Simulation summary

Compound  Space group  Case  Functional  Remark  Result
ordered In0.25Al0.75P0.5Sb0.5  Cmm2  Si-for-Sb substitution (SiSb), 1/8 substitution  HSE06  doubtful: it includes the strain energy of another functional's geometry  energy of substitution 1.35 eV
stannite Cu2CdSnSe4  -  P-for-Cu substitution (PCu), 25% P doping  mBJ  -  calculated E_LUMO − E_HOMO 0.423 eV
Tl5BiTe4  -  (110) slab, thickness ≈ 9 Å, indices referred to the ordered cell, In substituted for the outermost Tl  OFR2  -  E_vac − E_CBM 3.68 eV
TiNb2WC2  Pm  O substituting for C (next to 5 Nb and 1 Ti), 1 in 8  r2SCAN  -  energy of substitution -2.70 eV